a free-standing (111) slab of polar orthorhombic (Pca21) HfO2 with 3 cation layers (polar along c, added OH⁻/H⁺ ion pairs at 1 per 45 Å² cell, anion on the positive face and cation on the negative) was studied in r2SCAN+rVV10 (remark: the same calculation in HSE06 missed its lab check; sensitive to the arrangement of H; the k-mesh can miss a band edge), where its depth of the bulk valence band maximum below the vacuum level of the positive polar face equals 7.03 eV and its ionisation energy from the bulk band edge (polarisation's negative face) equals 6.65 eV. Within r2SCAN+rVV10, a slab model of the antipolar orthorhombic Pbca Hf0.5Zr0.5O2 (100) surface (free-standing, 6 cation layers) (orientation referred to a 10.0 Å × 5.2 Å × 5.1 Å cell, cation planes alternately Hf and Zr, 1 surface O per 27 Å² on each face replaced with 2 F apiece) (remark: the same calculation in HSE06 missed its lab check; the k-mesh can miss a band edge) is found to have an ionisation energy from the bulk band edge (mean of both faces) of 9.02 eV. Within one-shot HSE06 on r2SCAN+rVV10 orbitals and geometries, a freestanding ZrO2 membrane with (001) faces and 6 cation layers, derived from the monoclinic P21/c polymorph (H2O coverage of 1 per 27 Å² on each side) (remark: not checked against measurements; sensitive to the arrangement of H; the k-mesh can miss a band edge) is found to have an IP (average of both sides) of 7.84 eV, an electron affinity E_vac − EC (avg. of both sides) of 2.40 eV and a computed energy gap (counting any surface states) of 5.4 eV.